MnCu2Ga (Fm-3m)
functional: PBEsol+DMFT
largest lasting magnetic moment of any d shell in the paramagnetic regime: 3.346 Bohr magnetons
largest instantaneous d-shell moment m_inst: 3.517 Bohr magnetons

Pt3Ni4 (Immm)
functional: r2SCAN meta-GGA
lattice parameter a: 2.693 angstrom
lattice constant b: 3.571 angstrom
unit cell dimension c: 18.60 angstrom
density ρ: 15.23 g cm⁻³
mean nearest-neighbour distance: 2.573 angstrom
shortest nearest-neighbor distance: 2.540 angstrom

ordered Mg0.25Cd0.5Hg0.25Te (Pm), point defect Cl_Te (next to 1 Cd, 2 Hg and 1 Mg), 1 in 16
functional: DFT (PBEsol)
remark: doubtful
substitution energy: -0.43 eV

Cu2InSb (Pmc2_1)
functional: DFT (PBEsol)
volume per atom: 17.8 Å^3/atom

Ba3Sr3Sn2PbGe3 (C2)
functional: TM
DOS near E_F (about ±0.4 eV): 0.455 states/eV per atom

Ag2SiSe3 (Cmc2_1), (100) surface plane, 6.0 Å film
functional: revTPSS
ionization potential (IP): 5.42 eV

Sb10Se3 (R-3m)
functional: DFT-LDA
DOS near E_F (about ±0.4 eV): 0.160 states/eV per atom

Ba3LaO4 (C2/m), (010) surface plane, 9.4 Å film
functional: r2SCAN meta-GGA
surface energy σ: 0.85 J m⁻²

Ti4V3C3N4 (R3m), point defect Sn_Ti (site 1 of 4), 25% Sn
functional: BEEF-vdW
DOS near E_F (about ±0.4 eV): 0.487 states/eV per atom

In6Ga2PtO8 (Fm-3m), point defect Al_Ga, 1 in 4
functional: r2SCAN+rVV10
theoretical largest eigenvalue gap in the neighborhood of the Fermi level: 1.058 eV
theoretical energy gap between occupied and unoccupied states: 1.058 eV

KMnCl3 (I4/mcm)
functional: DFT (PBEsol)
lattice parameter a: 6.848 angstrom
unit cell dimension c: 10.01 angstrom

Pt2Ga2Al (P-3m1)
functional: PET-OMAD-S (machine-learned potential)
bulk elastic modulus: 142 GPa

Al2Ga2Se3S2 (Cm)
functional: HSE06 hybrid DFT
remark: doubtful: it includes the strain energy of another functional's geometry
heat of formation: -0.67 eV atom⁻¹

famatinite Cu3SbS4, point defect Te_Sb, 1 in 4
functional: r2SCAN meta-GGA
substitution energy: 1.36 eV

K2AsHF6 (P1), neutral point defect V_F (site 5 of 6), 30-atom cell, from the pure elements
functional: r2SCAN meta-GGA
defect formation enthalpy ΔH_f: 4.52 eV

MgIr2Sn2 (Pmmn), neutral point defect V_Ir (8-fold site), 30-atom cell
functional: DFT (PBEsol)
DOS near E_F (about ±0.4 eV): 0.384 states/eV per atom